Simulation summary

formula; case; method; remark; result
gaseous MnF; name: manganese monofluoride; ωB97M-V//ωB97X-D3(BJ); not checked against measurements; "vertical ionization energy 8.04 eV; adiabatic ionization energy 7.92 eV; vertical electron affinity 1.30 eV; adiabatic electron affinity 1.33 eV; anion vertical detachment energy 1.37 eV"
gaseous Al(nBu)Cl2; name: butyldichloroaluminium; B2GP-PLYP-D3(BJ)//ωB97X-D3(BJ); -; "vertical ionization energy 10.17 eV; adiabatic ionization energy 9.14 eV"
gaseous Si(OMe)3(OiPr); name: isopropoxytrimethoxysilane; B2GP-PLYP-D3(BJ)//ωB97X-D3(BJ); not checked against measurements; "vertical ionization energy 10.34 eV; adiabatic ionization energy 9.33 eV"
gaseous CF3NO; name: trifluoronitrosomethane; B2GP-PLYP-D3(BJ)//ωB97X-D3(BJ); -; "vertical ionization energy 10.95 eV; adiabatic ionization energy 9.85 eV; adiabatic electron affinity 1.80 eV"
gaseous Sn(SiMe3)Cl3; name: trichloro(trimethylsilyl)tin; B2GP-PLYP-D3(BJ)//ωB97X-D3(BJ); not checked against measurements; "vertical ionization energy 9.77 eV; adiabatic ionization energy 9.06 eV; adiabatic electron affinity 1.56 eV; anion vertical detachment energy 3.13 eV"
gaseous FeCp2; name: bis(cyclopentadienyl)iron; r2SCAN-D4//ωB97X-D3(BJ); -; "vertical ionization energy 6.60 eV; adiabatic ionization energy 6.50 eV"
gaseous SnCp2; name: bis(cyclopentadienyl)tin; B2GP-PLYP-D3(BJ)//ωB97X-D3(BJ); not checked against measurements; "vertical ionization energy 7.76 eV; adiabatic ionization energy (the cation is rearranged) 7.32 eV; adiabatic electron affinity (the anion is rearranged) 0.33 eV; anion vertical detachment energy (the anion is rearranged) 1.42 eV"
gaseous MoF5(SH); name: pentafluoro(sulfanyl)molybdenum; PBE0-D3(BJ)//ωB97X-D3(BJ); not checked against measurements; "vertical ionization energy 11.09 eV; adiabatic ionization energy (the cation is rearranged) 9.91 eV; vertical electron affinity 3.29 eV; adiabatic electron affinity 4.05 eV; anion vertical detachment energy 4.44 eV"
gaseous Zr(NH2)2; name: diamidozirconium; r2SCAN-D4//ωB97X-D3(BJ); "not checked against measurements; a ground state's spin is unsure; not a one-electron transition, so may not be a spectrum's first strong band"; vertical ionization energy 6.10 eV
gaseous TaOCl2; name: dichlorooxotantalum; CCSD(T)//ωB97X-D3(BJ); not checked against measurements; "vertical ionization energy 9.10 eV; adiabatic ionization energy 8.68 eV; vertical electron affinity 1.92 eV; adiabatic electron affinity 2.01 eV; anion vertical detachment energy 2.06 eV"
gaseous SnMe(NH2)2; name: diamido(methyl)tin; PBE0-D3(BJ)//ωB97X-D3(BJ); not checked against measurements; "vertical ionization energy 7.13 eV; adiabatic ionization energy 6.31 eV; vertical electron affinity 1.02 eV; adiabatic electron affinity 1.68 eV; anion vertical detachment energy 2.39 eV"
gaseous SF6; name: sulfur hexafluoride; ωB97M-V//ωB97X-D3(BJ); "not checked against measurements; unsure, as CCSD(T) disagrees"; vertical ionization energy 15.30 eV
gaseous SF3Br; name: bromotrifluorosulfur; PBE0-D3(BJ)//ωB97X-D3(BJ); not checked against measurements; "vertical ionization energy 11.56 eV; vertical electron affinity 1.08 eV; adiabatic electron affinity 2.54 eV; anion vertical detachment energy 3.72 eV"
gaseous Mo(PhEt)(CO)2; name: dicarbonyl(ethylbenzene)molybdenum; PBE0-D3(BJ)//ωB97X-D3(BJ); not checked against measurements; "vertical ionization energy 6.91 eV; adiabatic ionization energy 6.70 eV; vertical electron affinity 0.96 eV; adiabatic electron affinity 1.21 eV; anion vertical detachment energy 1.40 eV"
gaseous HfS; name: hafnium monosulfide; CCSD(T)//ωB97X-D3(BJ); not checked against measurements; "vertical ionization energy 7.62 eV; adiabatic ionization energy 7.63 eV"
gaseous CI4; name: tetraiodomethane; B2GP-PLYP-D3(BJ)//ωB97X-D3(BJ); -; vertical ionization energy 8.89 eV
gaseous CrO2; name: chromium dioxide; CCSD(T)//ωB97X-D3(BJ); not checked against measurements; "vertical ionization energy 10.38 eV; vertical electron affinity 2.25 eV; adiabatic electron affinity 2.44 eV"
gaseous TeHI; name: hydridoiodotellurium; CCSD(T)//ωB97X-D3(BJ); not checked against measurements; "vertical ionization energy 8.45 eV; adiabatic ionization energy 8.50 eV; adiabatic electron affinity 1.89 eV"
gaseous InH3(SMe2); name: (dimethyl sulfide)trihydridoindium; PBE0-D3(BJ)//ωB97X-D3(BJ); not checked against measurements; "vertical ionization energy 9.31 eV; adiabatic electron affinity (the anion is in loosely held pieces) 0.26 eV; anion vertical detachment energy (the anion is in loosely held pieces) 3.61 eV"
gaseous MoCp(allyl)(CO)2; name: (allyl)dicarbonyl(cyclopentadienyl)molybdenum; ωB97M-V//ωB97X-D3(BJ); not checked against measurements; "vertical ionization energy 7.06 eV; adiabatic ionization energy 6.66 eV; adiabatic electron affinity (the anion is rearranged) 0.25 eV; anion vertical detachment energy (the anion is rearranged) 2.33 eV"
gaseous ReI; name: rhenium monoiodide; ωB97M-V//ωB97X-D3(BJ); "not checked against measurements; a ground state's spin is unsure"; "vertical ionization energy 7.62 eV; adiabatic ionization energy 7.49 eV; adiabatic electron affinity 2.12 eV"
gaseous BH2(PH3); name: dihydrido(phosphine)boron; ωB97M-V//ωB97X-D3(BJ); not checked against measurements; "vertical ionization energy 6.87 eV; adiabatic ionization energy 6.63 eV; adiabatic electron affinity (the anion is rearranged) 2.96 eV; anion vertical detachment energy (the anion is rearranged) 3.34 eV"
gaseous RuCl(CO)3; name: tricarbonylchlororuthenium; ωB97M-V//ωB97X-D3(BJ); not checked against measurements; "vertical ionization energy 9.14 eV; adiabatic ionization energy 8.06 eV; vertical electron affinity 2.35 eV; anion vertical detachment energy 3.46 eV"
gaseous SiMe3(OCH2CF3); name: trimethyl(2,2,2-trifluoroethoxy)silane; ωB97M-V//ωB97X-D3(BJ); not checked against measurements; "vertical ionization energy 10.17 eV; adiabatic ionization energy 9.41 eV"
gaseous WF3Cl3; name: trichlorotrifluorotungsten; r2SCAN-D4//ωB97X-D3(BJ); not checked against measurements; "vertical ionization energy 11.28 eV; adiabatic ionization energy 10.66 eV; vertical electron affinity 3.26 eV; adiabatic electron affinity 3.55 eV; anion vertical detachment energy 3.76 eV"
gaseous CoH2F; name: fluorodihydridocobalt; PBE0-D3(BJ)//ωB97X-D3(BJ); "not checked against measurements; the double hybrid and the other functionals disagree; a ground state's spin is unsure; a species has a lower, rearranged form"; vertical ionization energy 9.83 eV
gaseous NiH2; name: nickel dihydride; r2SCAN-D4//ωB97X-D3(BJ); "not checked against measurements; a ground state's spin is unsure"; "vertical ionization energy 9.80 eV; adiabatic ionization energy (the cation is rearranged) 7.93 eV; vertical electron affinity 1.25 eV; adiabatic electron affinity 1.66 eV"
gaseous FeBr2(CO); name: dibromo(carbonyl)iron; CCSD(T)//ωB97X-D3(BJ); not checked against measurements; "vertical ionization energy 9.30 eV; adiabatic ionization energy 9.12 eV"
gaseous SF5Cl; name: chloropentafluorosulfur; B2GP-PLYP-D3(BJ)//ωB97X-D3(BJ); not checked against measurements; "vertical ionization energy 12.76 eV; vertical electron affinity 0.76 eV; anion vertical detachment energy 4.32 eV"
gaseous SeO2Cl; name: chlorodioxoselenium; PBE0-D3(BJ)//ωB97X-D3(BJ); not checked against measurements; "vertical ionization energy 11.27 eV; adiabatic ionization energy (the cation is rearranged) 9.84 eV; vertical electron affinity 3.81 eV; anion vertical detachment energy 4.69 eV"
gaseous RuCl3Br; name: bromotrichlororuthenium; ωB97M-V//ωB97X-D3(BJ); "not checked against measurements; a ground state's spin is unsure"; "vertical ionization energy 9.71 eV; adiabatic ionization energy 9.65 eV; vertical electron affinity 3.11 eV; adiabatic electron affinity 4.20 eV"
gaseous SiFI2; name: fluorodiiodosilyl radical; r2SCAN-D4//ωB97X-D3(BJ); not checked against measurements; "vertical ionization energy 8.52 eV; vertical electron affinity 1.96 eV; adiabatic electron affinity 2.91 eV; anion vertical detachment energy 3.40 eV"